Calculated properties

r2SCAN+D3(BJ)-ATM gives GeO8Zn6 [Fm-3m] a hole effective mass (harmonic mean over directions) of 0.851 m0 and an ω_max(Γ) of the simulation cell of 612.4 cm^-1. r2SCAN+D3(BJ) predicts that YLuGa2Te6 (yttrium lutetium gallium telluride) [Cm] has a hole effective mass (harmonic mean over directions) of 0.347 m0, an ω_max(Γ) of the simulation cell of 224.2 cm^-1 and a mixing energy relative to LuGaTe3 and YGaTe3 in the Cmc21 structure of 0.440 meV/atom. LAK gives Cl2HfI4K2 [C2/m] a hole effective mass (harmonic mean over directions) of 0.988 m0. DFT-PBEsol predicts that Cl2HRb [I4/mcm] (remark: doubtful) has a hole effective mass (harmonic mean over directions) of 1.471 m0. mBJ gives ordered Mg0.4Zn0.6O [R3m] a hole effective mass (harmonic mean over directions) of 1.422 m0. DFT-PBEsol gives ordered Ga0.2Al0.8As [I-4] a hole effective mass (harmonic mean over directions) of 0.205 m0, a Hill-averaged shear modulus G_H of 40.15 GPa, a polycrystalline Young's modulus (Hill) of 101.5 GPa, a Poisson's ratio (Hill) of 0.264 and an empirical-model Hv of 6.063 GPa. TASK predicts that Bi4Sb2Se3 [P-3m1] has a hole effective mass (harmonic mean over directions) of 0.193 m0. rVV10 gives Br5ILi2Te [Cm] a hole effective mass (harmonic mean over directions) of 0.701 m0, a Hill-averaged shear modulus G_H of 8.31 GPa, a polycrystalline Young's modulus (Hill) of 21.41 GPa, an ω_max(Γ) of the simulation cell of 261.6 cm^-1, a mixing energy relative to Li2TeI6 and Li2TeBr6 in the P-31m structure of 2.514 meV/atom and a Poisson's ratio (Hill) of 0.288. mBEEF predicts that AuO2Rb5Te [P4/mmm] (remark: doubtful) has a hole effective mass (harmonic mean over directions) of 2.568 m0. rev-vdW-DF2 gives AlRhF6 [R-3] (remark: doubtful) a hole effective mass (harmonic mean over directions) of 7.628 m0. DFT-r2SCAN predicts that Li2LaGaO4 (lithium lanthanum gallium oxide) [I-42m] has a hole effective mass (harmonic mean over directions) of 1.798 m0. DFT-PBEsol gives CsKSe (cesium potassium selenide) [F-43m] a hole effective mass (harmonic mean over directions) of 2.057 m0, a Hill-averaged shear modulus G_H of 5.24 GPa, a polycrystalline Young's modulus (Hill) of 14.12 GPa, a second-order elastic constant C11 of 25.97 GPa and a second-order elastic constant C12 of 10.13 GPa.